- Be3S4Te2Zn3 (space group P3m1, no. 156): HSE06 hybrid DFT volume 20 Å^3/atom
- Ca6In2O (space group Fm-3m, no. 225), (110) biaxial strain, ε = +2%: DFT (PBEsol) volume 27 Å^3/atom
- Pt4Ni4Ga (space group I4/mmm): DFT (PBEsol) volume 13 Å^3/atom
- TiIr2Ga (space group I4/mmm), -3% uniaxial strain along [001]: DFT (PBEsol) volume 14 Å^3/atom